Computed values

Crystal	Symmetry	System	Method	Remark	Result
wurtzite-structure GaN containing 16.7 at.% beryllium and 16.7 at.% hafnium relative to total cations	-	fully relaxed Ga₃₂Be₈Hf₈N₄₈ supercell, one special quasi-random structure	r²SCAN+rVV10	-	effective CN of Ga 4.0; mean interatomic distance from Ga to its bonded neighbors 1.948 Å; effective CN of Be 3.8; mean interatomic distance from Be to its bonded neighbors 1.814 Å; effective CN of Hf 4.0; mean interatomic distance from Hf to its bonded neighbors 2.043 Å
amorphous Al₂O₃/amorphous SiO₂ heterostructure	-	added O atom (bonded to 1 Si at 1.61 Å and 1 Al at 1.75 Å with an angle of 133°; 0.4 Å into the amorphous SiO2 from the interface) at interstitial O (charge 0; 0.4 Å into the amorphous SiO2 from the interface) in a stack	r²SCAN ΔSCF on HSE06 geometries	atoms' shifts narrowly missed their lab check; one small model of the interface; includes a wider rearrangement of the stack; atoms move off their sites; a lower structure may be missing; includes this model's interface dipole	ΔBE(O 1s) vs. the interior mean of defect-free amorphous Al₂O₃ -0.26 eV
freestanding (110)-oriented rutile TiO₂ (P42/mnm) film 4 cation layers thick	-	2×1 cell, 1 × (O → 2 Cl) on each face, 38 Å² cell	LDA on r²SCAN+rVV10 geometries	not checked against measurements	surface energy γ (mean of both faces, relative to the crystal and free HCl and H2O at 0 K) 0.38 J m⁻²; ΔE_rxn per O exchanged for 2 Cl (clean-slab reference, HCl consumed, H₂O formed, negative if favored) -0.941 eV; size of the vacuum-level shift from one face to the other 0.00 eV
a 2-atom Ir cluster on Si(100)-(2×1), with one H on each dimer atom	-	lowest form found, including any reaction with the surface	HSE06+D3(BJ)//r²SCAN+rVV10	the same calculation in r2SCAN+rVV10 missed its lab check; an atom lies within the surface; the lowest form lies wholly beneath the top layer; it reacts with the surface, and a lower structure may well be missing	binding energy per atom relative to isolated adatoms (positive = bound) 0.33 eV
a free-standing (011) film of 8 cation layers cut from polar orthorhombic (Pca21) ZrO2	-	polar axis c, with 3 HF taken up on each face per 38 Å² cell	LDA on r²SCAN+rVV10 geometries	not checked against measurements; includes the effect of the field from its faces' net charge; the bare film is only metastable	average adsorption energy E_ads per HF molecule, referenced to the clean slab (negative if favourable) -2.154 eV
the reaction AlH3Br* + ZrBr3* → ZrHBr3* + AlH2Br* on Al-terminated D023-ZrAl3(110)	-	-	optB88-vdW//rev-vdW-DF2	this method puts whole depositions too far uphill	ΔE_rxn (species adsorbed separately) -0.81 eV
surface-hydroxylated m-HfO₂(001) (7.6 OH_br/nm²)	-	C atom (in C11H24N3Zr; bonded to 3 H, N and Zr) of reacted ZrCp(NMe2)3 (turned into C11H24N3Zr (with H from the slab, on Hf and O)), adsorbate coverage of 0.95 per nm²	PBEsol ΔSCF on r²SCAN+rVV10 geometries	not checked against measurements; other products may be lower	ΔBE(C 1s) relative to C bound to 3 H and N in CpZr(NMe2)3 vapor -0.68 eV
amorphous mixed oxide of indium, gallium and zinc in the atomic proportions 2:3:1	-	O atom (bonded to 2 In and 2 Ga; 3.30 Å from the defect) at interstitial H (charge -1; as a hydroxyl; nearest metals Zn at 2.4 Å, In at 2.5 Å, In at 2.5 Å, Ga at 2.7 Å and Ga at 2.7 Å)	DFT-r2SCAN	not checked against measurements; a learned potential made the glass; metals trap two of the electrons, and in HSE06 such forms are almost never as stable as charge +1; without the cell's charged background, about 0.2 eV higher per unit of positive charge; with the core hole its sign may differ	initial-state contribution to the O 1s binding energy shift from the average over O atoms in the defect-free film 0.01 eV; O 1s BE shift (initial state only, same atom, defective minus pristine) 0.48 eV
α-gallium mononitride	-	phosphorus–iron defect pair (PN–FeGa), charge -1, spin 2, about Cs symmetry, nucleus: Ga with 4 N at 1.90 to 1.96 Å, 3.27 Å from the atom with the most spin, mean of 2 alike	DFT-HSE06	the isotropic part lacks core polarization	gallium-69 hyperfine parameter along the principal axis of weakest coupling 7.06 MHz; gallium-69 hyperfine parameter along the principal axis of second-strongest coupling 7.87 MHz; largest-magnitude principal value of the ⁶⁹Ga hyperfine tensor 9.43 MHz
wurtzite GaN doped with 8.33% Fe on the cation sites	-	zero stress, one Ga₄₄Fe₄N₄₈ SQS supercell, coherent switching path through the planar layered-hexagonal structure	HSE06 on r²SCAN+rVV10 geometries	not checked against measurements; an electronic state is unsure	energy barrier for polarization reversal 453.3 meV per formula unit
zircon (ZrSiO₄)	-	yttrium–lanthanum defect pair (YZr–LaZr), charge 0, spin 1, about C1 symmetry, nucleus: O with 1 Si at 1.62 Å, 1 Zr at 2.17 Å and 1 Y at 2.62 Å, 6.99 Å from the atom with the most spin	r²SCAN on HSE06 geometries	the defect's images may have set the spin's place	nuclear quadrupole coupling constant of ¹⁷O -6.15 MHz; net spin within the atom's Voronoi cell 0.383 electrons
perovskite KTaO3	-	(111) film at -2% biaxial strain, space group R-3m, pseudocubic axes a ≤ b ≤ c	r²SCAN+rVV10	not checked against measurements	unit cell parameter a 3.952 Å; lattice parameter b 3.952 Å; lattice constant c 3.952 Å; volume per formula unit 61.65 Å^3; mean angle subtended at a shared anion by adjacent octahedral cations 180.0 deg; maximum angular distortion of the unit cell from 90° 1.4 deg
amorphous mixed oxide of indium, gallium and zinc in the atomic proportions 1:3:6	-	H atom (neighbours Zn at 1.57 Å (which has 3 O), Zn at 1.85 Å (3 O); nearest O at 2.46 and 2.49 Å) at interstitial H (charge -1; as H on metal; nearest metals Zn at 1.6 Å, Zn at 1.8 Å, Ga at 2.5 Å, Zn at 3.1 Å and In at 3.2 Å)	DFT-r2SCAN	such values missed their lab check, which had only other elements; a learned potential made the glass; usually not the lowest form at this charge	C_Q (e²qQ/h) of ²H 0.066 MHz; electric-field-gradient (EFG) asymmetry η 0.34
quartz (silicon(IV) oxide)	No. 154	iridium at the silicon position (IrSi), charge -2, spin 1/2, about C1 symmetry, nucleus: O with 1 Si at 1.58 Å and 1 Ir at 2.05 Å, part of the defect, 2.05 Å from the atom with the most spin	PBEsol on HSE06 geometries	the sign means little, as η is near 1	nuclear quadrupole coupling constant of ¹⁷O -3.88 MHz
the reaction CCC* → C2* + C* on Co/Si-terminated CoSi2(110)	-	-	harmonic transition-state theory on rev-vdW-DF2	this method missed its lab check on barriers	log10 of the forward rate coefficient in s⁻¹ at 200 °C -6.3; log10 of the forward rate coefficient in s⁻¹ at 300 °C -2.9; log10 of the forward rate coefficient in s⁻¹ at 400 °C -0.5; log10(k_rev/s⁻¹) at 300 °C, per site at unit coverages 2.0
CH₃ on the Al/Rh-terminated RhAl(110) surface at an initial Rh adatom coverage of 15.8 nm⁻²	-	cell cross-section 1.01 nm^2	RPBE//rev-vdW-DF2	the same calculation in rev-vdW-DF2 missed its lab check on clean surfaces	adsorption energy E_ads (negative = bound) -1.68 eV; change in adsorption energy relative to the clean surface (positive = weaker binding) -0.33 eV
cubic aluminium	No. 225	randomly distributed Nb_Al substitutional defects, N_defects/N_sites = 5.8/100	r²SCAN on PBEsol geometries	-	g(EF), electronic density of states per atom at the Fermi level 0.39 states/(eV atom)
cubic gallium(III) antimonide	No. 216	(001)[100] shear loading, all other σij = 0	RPBE	not checked against measurements	engineering shear strain at peak shear stress 24.5 %
α-Ga₂O₃ (R-3c) with a 3.12% Hf fraction on the Ga sublattice (1.3×10²¹ cm⁻³)	-	periodically doped with neutral impurities, r2SCAN cell parameters from before doping, excluding SOC	DFT-r2SCAN	the same calculation in HSE06 missed its lab check	rigid-band conductivity effective mass of the pure host at the same free-electron density 0.438 m_e; bare plasma energy for the same number of electrons in the rigid bands of the undoped host 2.02 eV
a regular O atom (as a self-trapping site) near the interface of amorphous Al2O3 on amorphous InGaZn4O7	-	1.8 Å into the amorphous Al2O3 from interface 1, at a site bonded to 2 Al	HISS	one site in one model; shallow levels aren't counted	thermodynamically stable charge state for all Fermi levels in the gap of amorphous InGaZn₄O₇ 0.00 e
α-aluminum(III) oxide	No. 167	lanthanum–fluorine defect pair (LaAl–FO), energetically preferred configuration in each charge state	DD-r²SCAN	not checked against measurements	Ω_rel for q = +1 with EF at the valence-band maximum 19.1 Å^3; trace of the relaxation volume tensor for q = +1, EF at the CBM 27.1 Å^3; biaxial strain coefficient of the formation energy ((001) plane, tensile strain positive) in charge state +1, Fermi energy at the valence-band maximum -587 meV/%; minimum ∂E_form/∂ε over orientations, uniaxial tension along [100] with lateral relaxation, charge state +1, Fermi level at Ev -216 meV/%; formation energy change per unit tensile strain under [100] uniaxial stress, highest value over orientations, q = +1, EF at the valence band maximum -193 meV/%
intergranular diffusion of Al along the Σ13 (510)[001] symmetric tilt grain boundary of bcc Mo	-	-	DFT-r2SCAN	this method missed its lab check	migration energy of the Al–vacancy pair on Mo sites along [15̄0] 3.25 eV; energy barrier for Al interstitial or interstitialcy migration along [001] 1.90 eV
AlN(0001) covered by 3/4 ML OH + 1/4 ML H₂O at Al atop sites	-	band of the Al-O stretch of OH bonded to Al (mixed with the motion of the slab's own bonds; the lower in wavenumber of 2 such; 8 modes per cell), supercell cross-section 1.0 nm²	r²SCAN+rVV10	the slab has an unscreened polarization field; noisy force constants	bond-projected interatomic force constant in Cartesian coordinates 16.3 eV/Å²
β-phase Ga₂O₃(010) surface after hydroxylation, with areal densities of 5.8 nm⁻² for terminal OH and 5.8 nm⁻² for bridging OH	-	reaction O-H* + Ti(OiPr)4 → O-Ti(OiPr)3* + iPrOH (first ligand exchange), periodic surface cell, 1.37 nm²	transition-state theory on r²SCAN+rVV10	this method missed its lab check on barriers; crowded by its periodic images; the products lie above the transition state	lg(k/s⁻¹), adsorbed state → TS, at 100 °C 11.7; lg(k/s⁻¹), adsorbed state → TS, at 200 °C 12.0; lg(k/s⁻¹), adsorbed state → TS, at 300 °C 12.1; lg(k/s⁻¹), adsorbed state → TS, at 400 °C 12.2